Computed values

Formula; Space group; Theory; Average DOS within approximately ±0.2 eV of the Fermi level [states/eV per atom]
Al₄Mo₃Ti₃; Amm2, No. 38; DFT-LDA; 0.427